According to B3LYP-D4/C-PCM, the SnO2 model cluster Sn(OH)2F-OSn(OH)3 at the first transition state of its tin–oxygen bond cleavage by H3PO4 in aqueous medium (3 further explicit waters, etchant at 1 mol/L, a path on which the metal first binds the new group; at this point: Sn-O forms and H transfer) has a Sn-O distance (bond to the leaving group) of 2.122 Å, a magnitude of the imaginary frequency of 70 cm-1, a Sn-O distance (forming bond) of 3.026 Å and an angle between the forming bond and the bond to the leaving group of 76 degrees.
According to B3LYP-D4/C-PCM, the first TS on the Sn–O cleavage pathway for F⁻ attack on the SnO model cluster Sn(OH)-OSnOH in aqueous solution (3 further explicit waters, etchant at 1 mol/L, a path on which the metal first binds the new group; at this point: Sn-F forms) has a Sn-O distance (bond to the leaving group) of 2.188 Å, a magnitude of the imaginary frequency of 58 cm-1, a Sn-F distance (forming bond) of 3.060 Å and an angle between the forming bond and the bond to the leaving group of 141 degrees.